[r2SCAN] glassy InGaZnO4, O atom (bonded to 2 In and 1 Ga; 3.33 Å from the defect) at interstitial H (charge -1; as H on metal; nearest metals Zn at 1.6 Å, Zn at 1.7 Å, In at 3.2 Å, In at 3.2 Å and Ga at 3.3 Å) (remark: not checked against measurements; a learned potential made the glass; usually not the lowest form at this charge; without the cell's charged background, about 0.2 eV higher per unit of positive charge; with the core hole its sign may differ): initial-state O 1s core-level shift (CLS) from the mean O binding energy in the defect-free film = -0.14 eV, initial-state O 1s core-level shift (CLS) from the same atom's binding energy in the pristine structure = 0.16 eV